barium chromium nitride (Ba2CrN3) (space group No. 64) was studied in r²SCAN, where its bulk modulus equals 82 GPa.
Within r2SCAN+D4, PtTeSe (space group No. 156) is found to have a shear modulus of 33 GPa and a Young's modulus of 83 GPa.
Al on Ge's site in diamond-cubic Ge (space group Fd-3m) was studied in the study of a defect (r2SCAN, against HSE06's band edges), where its defect's formation energy in mid-gap, under the growth that favours it equals -0.05 eV.
Within r2SCAN+rVV10, a (01-18) slab of Bi2TeS2 (space group No. 160) is found to have a surface energy of 0.41 J/m2.
Within r2SCAN+U, lithium chromium titanium oxide (Li2Cr3TiO8) (space group No. 166) is found to have a volume of 10.1 Å³/atom.
Within r²SCAN, a (21-30) slab of wurtzite SiC is found to have a surface energy of 2.83 J/m2. Experiment gives SiC (hexagonal, P63mc) a mean surface energy of 3 J/m².
Ag8Cd3Sn4WSe12S4 (space group No. 8) was studied in HSE06, where its calculated band gap equals 0.27 eV.
Within r2SCAN+rVV10, (NO2)8Rh(AsF6)7F6 (space group No. 2) is found to have a formation energy of -1.64 eV/atom.
Within r²SCAN, aluminum germanide (AlGe) (space group No. 2) is found to have a formation energy of 0.05 eV/atom.
CuAu-ordered GaAlAs2 (space group P-4m2) was studied in r2SCAN+rVV10, where its magnetic moment equals 0.00 μB/atom.
Within r2SCAN+rVV10, Rb6SBr4 (space group No. 167) is found to have a volume of 39.2 Å³/atom.
Within HSE06, a neutral W vacancy in Mn3WO6 (space group R-3) (W-rich) is found to have a formation energy of 6.90 eV.